DFT results

Cu2MgSiSe4 in Pmn21; a search for surface states (r2SCAN); calculated energy depth to which empty surface states extend into the bandgap: 0.00 eV; calculated in-gap extent of occupied surface states above the bulk VBM: 0.00 eV; calculated energy range of the band gap covered by surface states: 0.00 eV
SrZr2O5 in No. 62; a search for surface states (r2SCAN) (remark: may differ on a face or cut of like energy); calculated energy depth to which empty surface states extend into the bandgap: 0.43 eV; calculated in-gap extent of occupied surface states above the bulk VBM: 0.13 eV; calculated energy range of the band gap covered by surface states: 0.57 eV
TlCuHfSe3 in No. 63; a search for surface states (r2SCAN) (remark: a narrow gap among heavy atoms, without spin-orbit coupling); calculated energy depth to which empty surface states extend into the bandgap: 0.02 eV; calculated in-gap extent of occupied surface states above the bulk VBM: 0.04 eV; calculated energy range of the band gap covered by surface states: 0.06 eV
Ga2Ti2O7 in No. 14; a search for surface states (r2SCAN); calculated energy depth to which empty surface states extend into the bandgap: 0.00 eV; calculated in-gap extent of occupied surface states above the bulk VBM: 0.59 eV; calculated energy range of the band gap covered by surface states: 0.59 eV
β-ZnP2 in No. 14; a search for surface states (r2SCAN) (remark: may differ on a face or cut of like energy); calculated energy depth to which empty surface states extend into the bandgap: 0.00 eV; calculated in-gap extent of occupied surface states above the bulk VBM: 0.00 eV; calculated energy range of the band gap covered by surface states: 0.00 eV
xenotime-type ScAsO4; a search for surface states (r2SCAN); calculated energy depth to which empty surface states extend into the bandgap: 0.15 eV; calculated in-gap extent of occupied surface states above the bulk VBM: 0.35 eV; calculated energy range of the band gap covered by surface states: 0.50 eV
Ba2CdSe3 in Pnma; a search for surface states (r2SCAN+rVV10); calculated energy depth to which empty surface states extend into the bandgap: 0.00 eV; calculated in-gap extent of occupied surface states above the bulk VBM: 0.09 eV; calculated energy range of the band gap covered by surface states: 0.09 eV
Ba2MgUO6 in No. 225; a search for surface states (r2SCAN) (remark: may differ on a face or cut of like energy); calculated energy depth to which empty surface states extend into the bandgap: 0.01 eV; calculated in-gap extent of occupied surface states above the bulk VBM: 0.79 eV; calculated energy range of the band gap covered by surface states: 0.80 eV
Al2GeTe in No. 122; a search for surface states (r2SCAN+rVV10) (remark: may differ on a face or cut of like energy); calculated energy depth to which empty surface states extend into the bandgap: 0.44 eV; calculated in-gap extent of occupied surface states above the bulk VBM: 0.02 eV; calculated energy range of the band gap covered by surface states: 0.46 eV
spinel ZnIn2O4 in Fd-3m; a search for surface states (r2SCAN); calculated energy depth to which empty surface states extend into the bandgap: 0.00 eV; calculated in-gap extent of occupied surface states above the bulk VBM: 0.30 eV; calculated energy range of the band gap covered by surface states: 0.30 eV
InGa2N3 in No. 36; a search for surface states (r2SCAN+rVV10) (remark: may differ on a face or cut of like energy); calculated energy depth to which empty surface states extend into the bandgap: 0.12 eV; calculated in-gap extent of occupied surface states above the bulk VBM: 0.12 eV; calculated energy range of the band gap covered by surface states: 0.23 eV
MgB4 in Pnma; a search for surface states (r2SCAN) (remark: may differ on a face or cut of like energy); calculated energy depth to which empty surface states extend into the bandgap: 0.36 eV; calculated in-gap extent of occupied surface states above the bulk VBM: 0.00 eV; calculated energy range of the band gap covered by surface states: 0.36 eV
ZnBeO2 in No. 122; a search for surface states (r2SCAN) (remark: may differ on a face or cut of like energy); calculated energy depth to which empty surface states extend into the bandgap: 0.00 eV; calculated in-gap extent of occupied surface states above the bulk VBM: 0.09 eV; calculated energy range of the band gap covered by surface states: 0.09 eV
stannite CuZn2GaSe4 in I-42m; a search for surface states (r2SCAN+rVV10) (remark: may differ on a face or cut of like energy); calculated energy depth to which empty surface states extend into the bandgap: 0.00 eV; calculated in-gap extent of occupied surface states above the bulk VBM: 0.00 eV; calculated energy range of the band gap covered by surface states: 0.00 eV
Ba2MgAsP in Cmc21; a search for surface states (r2SCAN); calculated energy depth to which empty surface states extend into the bandgap: 0.00 eV; calculated in-gap extent of occupied surface states above the bulk VBM: 0.00 eV; calculated energy range of the band gap covered by surface states: 0.00 eV
3C-AlN; a search for surface states (r2SCAN); calculated energy depth to which empty surface states extend into the bandgap: 0.06 eV; calculated in-gap extent of occupied surface states above the bulk VBM: 0.55 eV; calculated energy range of the band gap covered by surface states: 0.61 eV